formula, symmetry, case, method, remark, result
La1 Na1 Se2, "R-3m, rhombohedral", "(11-20) surface plane, 13.0 Å film", sX-LDA, -, IP 5.09 eV
Al2 C1 Mo3, "P4132, cubic", "point defect Zr_Mo, 1 in 12", WC, doubtful: it includes the strain energy of another functional's geometry, substitution energy -0.94 eV
Au3 Mg1 Zr2, "P4/mmm, tetragonal", "(101) surface plane, 11.9 Å film", DFT-HSE06, -, calculated energy gap 0.00 eV
Mo1 N7 Ti4 Zr2, "C2/m, monoclinic", "(001) surface plane, 13.5 Å film", AM05, -, calculated energy gap 0.00 eV
Ag3 Ba1 Sb2, "C2/m, monoclinic", "(110) surface plane, 4.4 Å film", DFT-PBEsol, -, work function Φ 3.34 eV
La1 Rh4 Sn6, "I-42m, tetragonal", "(001) surface plane, 4.8 Å film", DFT-r2SCAN, -, DOS near EF (about ±0.2 eV) 0.435 states/eV per atom
Ru3Co2Al5, P2/m, -, optB88-vdW, -, calculated energy gap 0.00 eV
Ni2 Pt1, "I41/amd, tetragonal", "(001) surface plane, 11.0 Å film", DFT-PBEsol, -, net magnetic moment μ 0.61 μ_B/atom
Al1 As4 B1 Ga2, "P-42m, tetragonal", "neutral point defect Va_As, 64-atom cell", DFT-HSE06, -, calculated widest DOS gap near the Fermi level EF 0.944 eV; calculated highest occupied to lowest unoccupied eigenvalue gap 0.000 eV
NpB12, Fm-3m, "(001) surface, 7.4 Å film", DFT-PBEsol, -, average nearest-neighbor distance 1.743 angstrom; vertical distance between the film's topmost and bottommost nuclei 5.952 angstrom; shortest interatomic distance d_min 1.628 angstrom
Ag1 Y5 Zn2, "Fmmm, orthorhombic", -, BEEF-vdW, -, DOS near EF (about ±0.4 eV) 1.209 states/eV per atom
Ru4 V5 W1, "P4/mmm, tetragonal", "(101) surface plane, 11.7 Å film", DFT-HSE06, -, calculated energy gap 0.00 eV